Q: What does HSE give for interstitial Ar in trigonal Te (P3121) (with the pure elements as reservoirs) (remark: an unsure finite-size correction; a lower state may be missing; not checked against measurements)?
A: The defect formation energy at mid-gap is 2.71 eV, the equilibrium charge state for a mid-gap Fermi level is 0.00 e and the formation energy (charge 0, Fermi level at VBM) is 2.71 eV.

Q: What does r2SCAN+rVV10 give for the band of the Si-N stretch of NH2 bonded to Hf and Si (mixed with the motion of the slab's own bonds; symmetric Si-N stretch of N bonded to Hf and two Si; 5 modes per cell) at the reacting site after the step N-HfCl2(NH2)* + NH3 → N-HfCl(NH2)2* + HCl (earlier: HfCl4 binds at N-H and loses Cl as HCl, then NH3 replaces the grafted group's Cl with NH2, releasing HCl) on β-Si₃N₄(0001) with surface densities of 6.0 nm⁻² for NH₂ and 6.0 nm⁻² for NH (1.5 nm² cell) (remark: the product may have lower forms; less sure, as it couples to atoms that were held)?
A: The assigned motion's contribution to the vibrational band is 50 %.

Q: What does r²SCAN give for an O atom (bonded to 4 In; 2.58 Å from the defect) at an O vacancy holding one H (charge +1; as H on metal; the missing O was bonded to 2 In, 1 Ga and 1 Zn; nearest metals Ga at 1.7 Å, In at 2.2 Å, In at 2.3 Å, Zn at 2.7 Å and Ga at 3.2 Å) in amorphous 3:1:1 indium-gallium-zinc oxide (remark: such values missed their lab check; a learned potential made the glass; includes a lasting rearrangement of the glass)?
A: The electric quadrupole coupling constant C_Q of the O-17 nucleus is -2.99 MHz and the quadrupolar asymmetry parameter η_Q is 0.49.

Q: What does optB88-vdW//rev-vdW-DF2 give for SiCl₄ on the Si-terminated ZrSi₂(021) surface (axes c < a < b) (remark: the same calculation in rev-vdW-DF2 missed its lab check on binding energies)?
A: The harmonic Gibbs free energy of adsorption at 10 Pa and 200 °C is 0.70 eV, the harmonic Gibbs free energy of adsorption at 10 Pa and 300 °C is 0.93 eV and the harmonic Gibbs free energy of adsorption at 10 Pa and 400 °C is 1.15 eV.

Task: estimate the RPBE on rescaled r2SCAN geometries result for B trapped at a vacancy of Al in NbAl3 (I4/mmm) (the lowest of the inequivalent Al sites, B next to 4 Nb and 8 Al) (remark: not checked against measurements).
Answer: binding energy of interstitial boron to the vacancy excluding ZPE (positive for attraction) 1.75 eV and trapping energy of interstitial boron at the vacancy (positive if trapping is favourable, including r2SCAN zero-point energy) 1.83 eV

Q: What does optB86b-vdW on r2SCAN geometries give for Fe_Ru in RuSi (Pm-3m) (rich limits set by the pure elements or spontaneous vacancies, ignoring other compounds) (remark: not checked against measurements)?
A: The dissolution energy of Fe from bulk Fe (Ru-rich) is -0.01 eV and the dissolution energy of Fe from bulk Fe (Si-rich) is -0.61 eV.

Q: What does r2SCAN-D4/SMD//B3LYP-D4 give for hydrolytic cleavage of the silicon–oxygen bond of the SiO₂ model compound Si(OSiH₃)₂F-OSiH₃ by H₃O⁺ in aqueous acid (3 further explicit waters, etchant at 1 mol/L, associative path) (remark: this method missed its lab check; probably too high, as the hydronium must stay beside the bond)?
A: The Gibbs free energy barrier at 25 °C (largest rise from the reactants or any preceding minimum) is 82.5 kJ/mol and the log₁₀(k_TST/s⁻¹) per bond (25 °C, [etchant] = 1 M) is -1.7.

Q: What does r²SCAN give for Ni_Al in Al₈SbAs₇ (F-43m) (an ordered alloy, on the 16e site with 3 As + 1 Sb neighbours at a mean 2.49 Å) (remark: this charge state isn't settled)?
A: The nearest-neighbour Ni–As distance, charge state +1 is 2.31 Å, the nickel displacement from the lattice site in the +1 charge state is 0.18 Å, the nearest-neighbour Ni–As distance, charge state 0 is 2.34 Å and the nickel displacement from the lattice site in the 0 charge state is 0.17 Å.

Q: What does HSE06-D3(BJ)//r2SCAN+rVV10 give for the etch step *Al + *OH + HCl(g) + H2O(g) → *Al-Cl + H2O(g) + H2O(g) (HCl turning OH into H2O, with H2O as the proton's relay) on AlN(10-10) with coadsorbed OH (one on each surface Al) and H (one on each surface N) (0.93 nm² cell) (remark: the surface is metastable, as it has a lower form)?
A: The theoretical band gap of the thin slab before the reaction step, including surface states is 5.85 eV, the position of the slab's highest filled level prior to reaction, with the vacuum level set to zero is -7.55 eV, the E_LUMO (slab, before reaction, vs. vacuum) is -1.69 eV, the theoretical post-step slab gap (thin slab, incl. surface states, free of gaseous products) is 5.89 eV, the vacuum-referenced energy of the slab's highest occupied state after reaction and desorption of any volatile product is -7.88 eV and the lowest unoccupied energy level of the slab relative to vacuum after the reaction step and removal of any gaseous product is -1.99 eV.

Q: What does PBEsol on HSE06 geometries give for Ga_Si-Pt_Si in Si-I (charge 0, spin 1/2, about Cs symmetry, nucleus: Si with 4 Si at 2.35 to 2.36 Å, 5.88 Å from the atom with the most spin, mean of 2 alike) (remark: the isotropic part lacks core polarization)?
A: The ²⁹Si isotropic hf coupling (A_xx + A_yy + A_zz)/3 is -21.9 MHz and the anisotropic part b of the silicon-29 hyperfine interaction (where A∥ = a + 2b) is -3.68 MHz.

Q: What does DD-r2SCAN give for Mg_Hf-Y_Hf in HfO₂ (Pca2₁) (in its lowest form at each charge) (remark: the pair may not be bound; not checked against measurements)?
A: The relaxation volume in charge state -3 with the Fermi level at the valence band maximum is 10.7 Å³, the relaxation volume ΔV_rel of the -3 charge state, Fermi energy at the conduction band edge is 5.3 Å³, the gradient of formation energy against tensile biaxial strain, (001) plane, charge -3, p-type limit (E_F at VBM) is -189 meV/% and the first derivative of the defect formation energy with respect to tensile strain, [100] uniaxial stress, q = -3, Fermi level pinned at the top of the valence band is 2 meV/%.

Task: estimate the GGA-PBEsol result for the band of the bend of OH bonded to Si (mixed with the Si-O stretch of OH bonded to Si; motion of the slab's own bonds; the lower in wavenumber of 2 such; one mode per cell) at the reacting site before the step Zn-O-H* + Hf(NMe2)4 → Zn-O-Hf(NMe2)3* + HNMe2 (earlier: ZnMe2 binds at O-H and loses Me as CH4, then H2O replaces the grafted group's Me with OH, releasing CH4) on (101) surface of α-cristobalite SiO₂ with 4.9 Q³ silanols/nm² (1.6 nm² cell) (remark: not checked against measurements).
Answer: IR intensity per cell with the field normal to the surface 15 km/mol

Q: What does HSE give for a Ga dangling bond (backed by three As) near the interface of HfO2 on GaAs(110) (1.0 Å into the GaAs from interface 1, the upper (110) face of GaAs against HfO2, total charge +1, reaction: Ga-H + H in a bond of the channel → bare Ga + H2) (remark: one path at one site in one model; the bonds that change differ from those named; not checked against measurements)?
A: The forward barrier height is 0.56 eV, the reverse barrier is 0.78 eV and the energy difference between final and initial states, E_f − E_i is -0.22 eV.

Q: What does r²SCAN give for intergranular diffusion of Cl in fcc Cu along the (321)[-111] symmetric tilt CSL boundary (Σ7) (remark: this method missed its lab check; may depend on the cell's width)?
A: The Cl interstitial(cy) migration barrier along [-111] is 0.94 eV and the Cl interstitial(cy) migration barrier along [1-45] is 0.94 eV.

Task: estimate the r2SCAN+rVV10 result for (001)-oriented polar orthorhombic ZrO₂ (space group Pca2_1) between short-circuited (110)-oriented molybdenum electrodes (8 cation planes thick, bcc Mo strained to fit the film, abrupt single-domain model, polarization counted from cubic fluorite, with 1/2 N added for each outermost cation at its top interface, polarized away from the top interface) (remark: not checked against measurements).
Answer: zero-field out-of-plane polarisation of the structure at the film centre, referenced to the cubic fluorite phase 52.4 μC/cm2, electric displacement field at the center of the film 52.2 μC/cm2, out-of-plane strain at the film center relative to bulk with the same in-plane lattice parameters 0.0 % and mean bulk cation–anion polar displacement along the out-of-plane direction 0.29 Å

Q: What does r2SCAN ΔSCF on r2SCAN+rVV10 geometries give for an N atom (in C4H13N2Si; bonded to 2 C and Si) of the adsorbed product of the step O-H* + SiH(NMe2)3 → O-SiH(NMe2)2* + HNMe2 on Ge(100)-(2×1):H,OH with one of each on every dimer and all OH along the same edge of the row (coverage 0.78 per nm²) (remark: its lab check passed, but had no case like this; the product may have lower forms)?
A: The E_B(N 1s) (adsorbate-free surface E_vac = 0, calibrated to one experimental line) is 403.00 eV.

Q: What does RPBE give for FeAl (Pm-3m) (in shear on (110) along [001], other stresses relaxed) (remark: the same calculation in r2SCAN missed its lab check; in r2SCAN an instability sets in before the peak)?
A: The theoretical strength in shear τ_th (first local maximum of the Cauchy stress) is 20.1 GPa.

Task: estimate the r²SCAN result for a Ga atom (bonded to 4 O; to 6 O without the defect; 2.53 Å from the defect) at interstitial H (charge -1; as a hydroxyl; nearest metals Ga at 2.5 Å, Ga at 2.5 Å, Ga at 2.5 Å, Zn at 2.6 Å and Ga at 3.2 Å) in a-GaZnO (Ga:Zn = 5:1) (remark: not checked against measurements; a learned potential made the glass; metals trap two of the electrons; without the cell's charged background, about 0.2 eV higher per unit of positive charge; with the core hole its sign may differ).
Answer: Ga 1s BE shift (initial state only) vs. mean Ga BE of the defect-free film 0.45 eV and initial-state chemical shift of the Ga 1s XPS binding energy from the same atom's defect-free value 0.18 eV

Q: What does r2SCAN+rVV10//rev-vdW-DF2 give for the reaction CH3C* → CH3* + C* on Al-terminated NiAl(100) (remark: the same calculation in rev-vdW-DF2 missed its lab check)?
A: The transition-state energy relative to the adsorbed reactant is 1.39 eV.

Q: What does PBEsol ΔSCF on r2SCAN+rVV10 geometries give for a C atom (bonded to H, 2 C and Co; C-C 1.46 Å, C-Co 2.11 Å) of intact adsorbed CoCp2 on bare Ru(0001) (coverage 0.99 per nm²) (remark: its lab check passed, but had no case like this; may be in another magnetic state)?
A: The C 1s binding energy (referenced to the Fermi level, calibrated to one measured line) is 285.14 eV.

Task: estimate the HSE06 on r2SCAN geometries result for an O atom (bonded to 1 In and 3 Zn; 3.65 Å from the defect) at interstitial H (charge -1; as H on metal; nearest metals Zn at 1.7 Å, Zn at 1.7 Å, Zn at 2.1 Å, In at 3.4 Å and Zn at 3.5 Å) in a-InZnO (In:Zn = 1:1) (remark: such values missed their lab check; a learned potential made the glass; usually not the lowest form at this charge; includes a lasting rearrangement of the glass).
Answer: electric quadrupole coupling constant C_Q of the O-17 nucleus 1.75 MHz

Task: estimate the harmonic transition-state theory on rev-vdW-DF2 result for the reaction Cu(Me-amd)* → Cu(CH3NC(CH3)NCH2)* + H* on Al-terminated θ-CuAl2(001) precovered with 15.7 Al per nm² (1.46 nm² cell, Me-amd: N,N'-dimethylacetamidinate) (remark: this method missed its lab check on clean surfaces' barriers; the surface itself rearranges; an adsorbed state may be short-lived; no saddle was found on the path; may be too fast, as any rise to the separated fragments isn't counted).
Answer: lg(k_fwd/s⁻¹) at 200 °C -1.3, lg(k_fwd/s⁻¹) at 300 °C 1.3 and lg(k_fwd/s⁻¹) at 400 °C 3.1

Task: estimate the LAK on r2SCAN geometries result for an O atom (bonded to 2 In and 1 Zn; 3.27 Å from the defect) at an O vacancy holding one H (charge +1; as H on metal; the missing O was bonded to 4 In; nearest metals In at 2.1 Å, In at 2.2 Å, In at 2.4 Å, In at 2.7 Å and Zn at 3.0 Å) in amorphous 2:1:3 indium-gallium-zinc oxide (remark: such values missed their lab check; a learned potential made the glass).
Answer: electric quadrupole coupling constant C_Q of the O-17 nucleus 4.30 MHz

Task: estimate the RPBE//rev-vdW-DF2 result for SiH₂CH₃ on tetragonal MoSi₂(112), Si-terminated, precovered with (CH₃)₃CN (2.4 nm⁻²) (1.65 nm² cell) (remark: the same calculation in rev-vdW-DF2 missed its lab check on clean surfaces).
Answer: formation energy relative to CH₄(g), SiH₄(g) and H₂(g) 0.92 eV

Task: estimate the r2SCAN+rVV10 result for the etch step *IrF5 + *F → IrF6(g) (the Ir is an adatom, and takes F from the terrace) on Ir(111) with 8.8×10¹⁴ cm⁻² F adsorbed on the terrace (1.02 nm² cell) (remark: not checked against measurements).
Answer: reaction energy to the adsorbed product in its most stable configuration found 0.65 eV

Task: estimate the HSE06+D3(BJ) result for W at the Hf site near the interface of a-HfO₂ on ML WS₂ (2.3 Å into the amorphous HfO2 from interface 1, at a site bonded to 6 O) (remark: one site in one model; one charge is only metastable; not converged with the cell's size; this method missed its lab check).
Answer: energy separation from the monolayer WS₂ VBM up to the (+2/+1) transition level 2.41 eV, (+2/+1) thermodynamic charge transition level referenced to the conduction-band minimum of monolayer WS₂, positive downward -0.34 eV, (+2/+1) charge transition level above the VBM of amorphous HfO₂ 3.68 eV and depth of the (+2/+1) defect level below the conduction band edge of amorphous HfO₂ 1.87 eV

Task: estimate the harmonic transition-state theory on r2SCAN+rVV10//rev-vdW-DF2 result for the RuCl₂(CO)₃* → RuCl(CO)₃* + Cl* step on Al-terminated RuAl(100) at a CH₃ precoverage of 5.6 nm⁻² (1.07 nm² cell) (remark: the same calculation in rev-vdW-DF2 missed its lab check on clean surfaces' barriers; the layer rearranges into a higher form than its reference, and a lower one may exist; may be too fast, as any rise to the separated fragments isn't counted).
Answer: lg(k_fwd/s⁻¹) at 200 °C 6.3, lg(k_fwd/s⁻¹) at 300 °C 7.4 and lg(k_fwd/s⁻¹) at 400 °C 8.1

Task: estimate the HSE06-D3(BJ)//r2SCAN+rVV10 result for the reaction I* + H* → HI(g) (recombinative desorption) at two bonded surface atoms (Si-I and Ge-H) on otherwise H-covered Si(110) (1.25 nm² cell) (remark: r2SCAN+rVV10 missed its lab check on barriers; the saddle may be that of another motion).
Answer: barrier height ΔE‡ 2.52 eV, ΔE‡_rev (adsorbed products → TS) 0.06 eV and overall E_a (max. rise from any state to a later state, incl. desorption) 2.85 eV

Q: What does PBEsol at r2SCAN's lattice give for N_O-Sn_In in bixbyite In₂O₃ (charge 0, C1 symmetry, local vibrational mode: the only one) (remark: its lab check passed, but had no case like this)?
A: The harmonic vibrational frequency is 686 cm⁻¹.

Task: estimate the transition-state theory with Eckart tunneling on PW6B95-D3(BJ)//ωB97X-D3(BJ) result for the gas-phase reaction Rh(Me-amd)(CO)₂ + Cl → Rh(CH₃NC(CH₂)NCH₃)(CO)₂ + HCl (Me-amd: N,N'-dimethylacetamidinate) (remark: not checked against measurements; overstated, as the saddle lies below the reactants; the pair may be trapped as a complex).
Answer: log10 of the bimolecular rate constant in cm³/(molecule·s) at 100 °C (high-pressure limit) -9.4, log10 of the bimolecular rate constant in cm³/(molecule·s) at 200 °C (high-pressure limit) -9.6, log10 of the bimolecular rate constant in cm³/(molecule·s) at 300 °C (high-pressure limit) -9.8 and log10 of the bimolecular rate constant in cm³/(molecule·s) at 400 °C (high-pressure limit) -10.1

Task: estimate the ωB97M-V/SMD//B3LYP-D4 result for the aqueous cleavage of the Si-Sb bond of Si(OH)3-SbH2 (a cluster model of antimony-doped silicon) by HF (3 further explicit waters, etchant at 1 mol/L, associative path) (remark: this method missed its lab check; the change with temperature is unreliable).
Answer: Gibbs free energy barrier at 80 °C (largest rise from the reactants or any preceding minimum) 65.3 kJ/mol and log₁₀(k_TST/s⁻¹) per bond (80 °C, [etchant] = 1 M) 3.2

Q: What does optB88-vdW on rev-vdW-DF2 geometries give for an ordered monolayer of the thiol C12H23F3S (R-SH → RS* + ½ H2, R = 12,12,12-trifluorododecyl) on clean rhodium (111) surface (3.22 molecules per nm², 1 per cell) (remark: not checked against measurements)?
A: The reaction energy per molecule relative to the uncoated surface and gas-phase molecules (negative = favorable) is -3.36 eV.